1. zinc blende BAs, arsenic vacancies, defects of charge +1 at 1 × 10²⁰ cm⁻³, no scattering by free electrons or holes: HSE06 (partly with r2SCAN force constants) + T-matrix and Boltzmann transport (remark: the same calculation in r2SCAN missed its lab check on dopants that give free carriers; from a small supercell, whose images affect the defect strongly; a lower structure may have been missed; this charge state may not be the stable one) mean defect-induced phonon scattering rate at 1.5 THz 1.6 ns⁻¹, mean defect-induced phonon scattering rate at 2 THz 5.3 ns⁻¹, mean defect-induced phonon scattering rate at 3 THz 34 ns⁻¹, mean defect-induced phonon scattering rate at 4 THz 110 ns⁻¹, mean defect-induced phonon scattering rate at 6 THz 100 ns⁻¹, mean defect-induced phonon scattering rate at 8 THz 98 ns⁻¹